| Crystal | Space group | Theory | Remark | Net moment [μB/atom] |
|---|---|---|---|---|
| Lu₅Cu₃O₁₂ | I2₁3 | r²SCAN+U | - | 0.0 |
| Bi₂Pa₂NpHfO₁₂ | Pm | HSE | the magnetic order is undecided | 0.2 |